Calculated properties

HSE03 gives ZnAu2Ba2 (space group C2/m, monoclinic) an electronic DOS in a window of about ±0.2 eV centered on the Fermi energy of 0.613 states/eV per atom.